Simulation summary

Q: What does LAK on r2SCAN geometries give for an H on metal at an O vacancy holding one H (charge -1; with two electrons trapped on metals) in a-Ga-Zn-O (cation ratio Ga:Zn = 1:1) (remark: such values missed their lab check, which had only other elements; a learned potential made the glass; most sites are probably less stable than at charge +1)?
A: The site-averaged ²H NMR quadrupolar coupling magnitude C_Q (6 sites) is 0.070 MHz, the minimum magnitude of the ²H quadrupolar coupling constant C_Q over 6 sites is 0.051 MHz, the max abs(C_Q) for ²H over 6 sites is 0.093 MHz and the standard deviation (1σ) of the magnitude of the ²H quadrupolar coupling constant C_Q over 6 sites is 0.015 MHz.

Task: estimate the LAK on r2SCAN geometries result for an H on metal at an O vacancy holding one H (charge -1; with two electrons trapped on metals) in low-density non-crystalline InGaZnO4 (mass density 4.75 g/cm³) (remark: such values missed their lab check, which had only other elements; a learned potential made the glass; some sites may ionize in a larger cell; some sites aren't minima in HSE06; some sites include a lasting rearrangement of the glass; most sites are probably less stable than at charge +1).
Answer: size of the quadrupole coupling C_Q of ²H (mean over the 4 sites where it's bonded to 1 In and 1 Ga) 0.082 MHz and size of the quadrupole coupling C_Q of ²H (mean over the 3 sites where it's bonded to 1 In and 1 Zn) 0.066 MHz

Task: estimate the LAK on r2SCAN geometries result for an H on metal at an O vacancy holding two H (charge +2) in amorphous In-Ga-Zn oxide (In:Ga:Zn = 5:1:6) (remark: such values missed their lab check, which had only other elements; a learned potential made the glass; some sites include a lasting rearrangement of the glass).
Answer: site-averaged ²H NMR quadrupolar coupling magnitude C_Q (4 sites) 0.068 MHz, minimum magnitude of the ²H quadrupolar coupling constant C_Q over 4 sites 0.055 MHz, max abs(C_Q) for ²H over 4 sites 0.088 MHz and standard deviation (1σ) of the magnitude of the ²H quadrupolar coupling constant C_Q over 4 sites 0.015 MHz

Q: What does LAK on r2SCAN geometries give for an H on metal at interstitial H (charge -1) in a-Ga-Zn-O (cation ratio Ga:Zn = 1:5) (remark: such values missed their lab check, which had only other elements; a learned potential made the glass; some sites include a lasting rearrangement of the glass; most sites probably have a lower form)?
A: The site-averaged ²H NMR quadrupolar coupling magnitude C_Q (8 sites) is 0.064 MHz, the minimum magnitude of the ²H quadrupolar coupling constant C_Q over 8 sites is 0.039 MHz, the max abs(C_Q) for ²H over 8 sites is 0.077 MHz, the standard deviation (1σ) of the magnitude of the ²H quadrupolar coupling constant C_Q over 8 sites is 0.013 MHz, the size of the quadrupole coupling C_Q of ²H (mean over the 3 sites where it's bonded to 2 Zn) is 0.065 MHz and the size of the quadrupole coupling C_Q of ²H (mean over the 3 sites where it's bonded to 3 Zn) is 0.058 MHz.

Task: estimate the HSE06 on r2SCAN geometries result for an H on metal at an O vacancy holding one H (charge +1) in a-In-Ga-O (cation ratio In:Ga = 1:5) (remark: such values missed their lab check, which had only other elements; a learned potential made the glass; some sites include a lasting rearrangement of the glass).
Answer: site-averaged ²H NMR quadrupolar coupling magnitude C_Q (6 sites) 0.074 MHz, minimum magnitude of the ²H quadrupolar coupling constant C_Q over 6 sites 0.064 MHz, max abs(C_Q) for ²H over 6 sites 0.084 MHz and standard deviation (1σ) of the magnitude of the ²H quadrupolar coupling constant C_Q over 6 sites 0.008 MHz

Task: estimate the HSE06 on r2SCAN geometries result for an H on metal at an O vacancy holding one H (charge +1) in amorphous In-Ga-Zn oxide (In:Ga:Zn = 3:1:1) (remark: such values missed their lab check, which had only other elements; a learned potential made the glass; some sites include a lasting rearrangement of the glass).
Answer: size of the quadrupole coupling C_Q of ²H (mean over the 3 sites where it's bonded to 1 In and 1 Zn) 0.047 MHz

Q: What does LAK on r2SCAN geometries give for an H on metal at interstitial H (charge -1) in amorphous mixed oxide of indium, gallium and zinc in the atomic proportions 1:1:2 (remark: such values missed their lab check, which had only other elements; a learned potential made the glass; some sites include a lasting rearrangement of the glass; most sites probably have a lower form)?
A: The site-averaged ²H NMR quadrupolar coupling magnitude C_Q (21 sites) is 0.064 MHz, the minimum magnitude of the ²H quadrupolar coupling constant C_Q over 21 sites is 0.032 MHz, the max abs(C_Q) for ²H over 21 sites is 0.112 MHz, the standard deviation (1σ) of the magnitude of the ²H quadrupolar coupling constant C_Q over 21 sites is 0.022 MHz, the size of the quadrupole coupling C_Q of ²H (mean over the 4 sites where it's bonded to 1 Ga and 1 Zn) is 0.075 MHz and the size of the quadrupole coupling C_Q of ²H (mean over the 8 sites where it's bonded to 1 In and 1 Zn) is 0.063 MHz.

Task: estimate the HSE06 on r2SCAN geometries result for a hydroxyl's H at interstitial H (charge +1) in amorphous In-Ga-Zn oxide (In:Ga:Zn = 10:1:1) (remark: such values missed their lab check, which had only other elements; a learned potential made the glass; some sites aren't minima in HSE06; some sites include a lasting rearrangement of the glass).
Answer: site-averaged ²H NMR quadrupolar coupling magnitude C_Q (15 sites) 0.236 MHz, minimum magnitude of the ²H quadrupolar coupling constant C_Q over 15 sites 0.120 MHz, max abs(C_Q) for ²H over 15 sites 0.284 MHz, standard deviation (1σ) of the magnitude of the ²H quadrupolar coupling constant C_Q over 15 sites 0.049 MHz, size of the quadrupole coupling C_Q of ²H (mean over the 4 sites where its O is bonded to 2 In) 0.259 MHz and mean magnitude of the ²H quadrupolar coupling constant C_Q over the 4 sites whose O is bonded to 2 In and 1 Zn 0.226 MHz

Task: estimate the HSE06 on r2SCAN geometries result for an H on metal at an O vacancy holding one H (charge +1) in amorphous mixed oxide of indium, gallium and zinc in the atomic proportions 4:2:3 (remark: such values missed their lab check, which had only other elements; a learned potential made the glass; some sites include a lasting rearrangement of the glass).
Answer: site-averaged ²H NMR quadrupolar coupling magnitude C_Q (18 sites) 0.057 MHz, minimum magnitude of the ²H quadrupolar coupling constant C_Q over 18 sites 0.024 MHz, max abs(C_Q) for ²H over 18 sites 0.082 MHz, standard deviation (1σ) of the magnitude of the ²H quadrupolar coupling constant C_Q over 18 sites 0.020 MHz, size of the quadrupole coupling C_Q of ²H (mean over the 5 sites where it's bonded to 2 In) 0.047 MHz and size of the quadrupole coupling C_Q of ²H (mean over the 4 sites where it's bonded to 1 In and 1 Ga) 0.072 MHz

Q: What does HSE06 on r2SCAN geometries give for a hydroxyl's H at an O vacancy holding two H (charge +2) in amorphous mixed oxide of indium, gallium and zinc in the atomic proportions 3:1:2 (remark: such values missed their lab check, which had only other elements; a learned potential made the glass; some sites include a lasting rearrangement of the glass)?
A: The site-averaged ²H NMR quadrupolar coupling magnitude C_Q (5 sites) is 0.227 MHz, the minimum magnitude of the ²H quadrupolar coupling constant C_Q over 5 sites is 0.140 MHz, the max abs(C_Q) for ²H over 5 sites is 0.306 MHz and the standard deviation (1σ) of the magnitude of the ²H quadrupolar coupling constant C_Q over 5 sites is 0.067 MHz.

Task: estimate the r2SCAN result for a hydroxyl's H at interstitial H (charge +1) in amorphous In-Zn oxide (In:Zn = 5:1) (remark: such values missed their lab check, which had only other elements; a learned potential made the glass).
Answer: site-averaged ²H NMR quadrupolar coupling magnitude C_Q (8 sites) 0.226 MHz, minimum magnitude of the ²H quadrupolar coupling constant C_Q over 8 sites 0.176 MHz, max abs(C_Q) for ²H over 8 sites 0.308 MHz and standard deviation (1σ) of the magnitude of the ²H quadrupolar coupling constant C_Q over 8 sites 0.045 MHz

Q: What does LAK on r2SCAN geometries give for an H on metal at an O vacancy holding one H (charge +1) in amorphous In-Ga-Zn oxide (In:Ga:Zn = 5:1:3) (remark: such values missed their lab check, which had only other elements; a learned potential made the glass; some sites aren't minima in HSE06; some sites include a lasting rearrangement of the glass)?
A: The site-averaged ²H NMR quadrupolar coupling magnitude C_Q (12 sites) is 0.055 MHz, the minimum magnitude of the ²H quadrupolar coupling constant C_Q over 12 sites is 0.040 MHz, the max abs(C_Q) for ²H over 12 sites is 0.068 MHz and the standard deviation (1σ) of the magnitude of the ²H quadrupolar coupling constant C_Q over 12 sites is 0.009 MHz.